DFT results

According to r2SCAN+rVV10, anatase TiO2 with 2 Al for Ti and 2 Ta for Ti in 8 formula units (lowest arrangement found, stress-free, space group C222) (remark: not checked against measurements) has an avg. bond distance for Ti of 1.946 angstrom, a Ti effective coordination number of 5.9, an avg. bond distance for Ta of 1.971 angstrom, a Ta effective coordination number of 6, an avg. bond distance for Al of 1.904 angstrom and an Al effective coordination number of 6.
According to r2SCAN+rVV10, an anatase cell of 8 TiO<sub>2</sub> units with 2 Sc and 1 W occupying Ti positions (stress-free Cm structure, most stable atomic arrangement found) (remark: not checked against measurements) has an avg. bond distance for Ti of 1.948 angstrom, a min. Ti bond length of 1.837 angstrom, a Ti effective coordination number of 5.8, a largest deviation of Ti from its ideal lattice site of 0.13 angstrom, an avg. bond distance for Sc of 2.064 angstrom and a min. Sc bond length of 2.026 angstrom.
According to r2SCAN+rVV10, the 8-formula-unit anatase TiO<sub>2</sub> supercell with 5 Zr substituted for Ti (P2, one SQS, σ<sub>ij</sub> = 0) (remark: not checked against measurements) has an avg. bond distance for Ti of 1.967 angstrom, a min. Ti bond length of 1.927 angstrom, a Ti effective coordination number of 5.9, a largest deviation of Ti from its ideal lattice site of 0.06 angstrom, an avg. bond distance for Zr of 2.079 angstrom and a min. Zr bond length of 2.028 angstrom.
According to r2SCAN+rVV10, anatase TiO2 with 1 Mg for Ti and 2 Sb for Ti in 8 formula units (lowest arrangement found, stress-free, space group P2) (remark: not checked against measurements) has an avg. bond distance for Ti of 1.944 angstrom, a min. Ti bond length of 1.850 angstrom, a Ti effective coordination number of 5.7, a largest deviation of Ti from its ideal lattice site of 0.09 angstrom, an avg. bond distance for Sb of 1.971 angstrom and a min. Sb bond length of 1.943 angstrom.
According to r2SCAN+rVV10, anatase TiO<sub>2</sub>:Y,Cl (1 Y replacing Ti, 1 Cl replacing O, 16-formula-unit cell) (most stable configuration found, stress-free, Pm symmetry) (remark: not checked against measurements) has an avg. bond distance for Ti of 1.944 angstrom, a min. Ti bond length of 1.809 angstrom, a Ti effective coordination number of 5.6, a largest deviation of Ti from its ideal lattice site of 0.26 angstrom, an avg. bond distance for Y of 2.187 angstrom and a min. Y bond length of 2.116 angstrom.
At the r2SCAN+rVV10 level, anatase TiO2 with 4 Al for Ti and 2 O vacancies in 16 formula units (lowest arrangement found, stress-free, space group P-1) (remark: not checked against measurements; a lower form of the anatase cell exists) shows an avg. bond distance for Ti of 1.917 angstrom, a min. Ti bond length of 1.780 angstrom, a Ti effective coordination number of 5.3, a largest deviation of Ti from its ideal lattice site of 0.41 angstrom, an avg. bond distance for Al of 1.837 angstrom and a min. Al bond length of 1.802 angstrom.
According to r2SCAN+rVV10, anatase TiO<sub>2</sub>:Ta,N (1 Ta replacing Ti, 1 N replacing O, 16-formula-unit cell) (most stable configuration found, stress-free, Pm symmetry) (remark: not checked against measurements) has an avg. bond distance for Ti of 1.948 angstrom, a Ti effective coordination number of 5.9, an avg. bond distance for Ta of 1.981 angstrom and a Ta effective coordination number of 5.9.
According to r2SCAN+rVV10, rutile-type TiO<sub>2</sub> ((101) film strained by 50% of its lattice mismatch with MoO<sub>2</sub>, P1 phase) (remark: not checked against measurements; its symmetry isn't settled) has an avg. bond distance for Ti of 1.959 angstrom, a min. Ti bond length of 1.886 angstrom, a Ti effective coordination number of 5.8, a largest deviation of Ti from its ideal lattice site of 0.11 angstrom and a largest deviation of O from its ideal lattice site of 0.04 angstrom.